| Crystal | Symmetry | System | Theory | Remark | Result |
|---|---|---|---|---|---|
| monoclinic HfO2 | - | pair made of a vacancy on the oxygen sublattice and an aluminum substitutional on hafnium, on the O site with 3 Hf neighbours at a mean 2.08 Å, net spin 0 μB at charge +1 and 1 μB at charge 0 | HSE06 | the host also self-traps holes; such values missed their lab check | photoluminescence linewidth at 0 K for recombination of a valence-band hole with the defect in charge state 0 0.51 eV |
| alpha-Al2O3 | #167 | interstitial aluminum, net spin 1 μB at charge 0 and 0 μB at charge -1, in a metastable form at charge 0 | HISS | such values missed their lab check | photoluminescence linewidth at 0 K for recombination of a valence-band hole with the defect in charge state -1 0.67 eV |
| monoclinic Ga2O3 | - | pair made of a vacancy on the oxygen sublattice and an aluminum substitutional on gallium, on the Ga site with 6 O neighbours at a mean 2.00 Å and the O site with 4 Ga neighbours at a mean 2.01 Å, net spin 0 μB at charge +2 and 1 μB at charge +1, in a metastable form at charge +1 | HSE06 | one charge is never the lowest (negative U); it has rearranged away from the named sites; the pair isn't bound at some charges; the host also self-traps holes; such values missed their lab check | photoluminescence linewidth at 0 K for recombination of a valence-band hole with the defect in charge state +1 0.53 eV |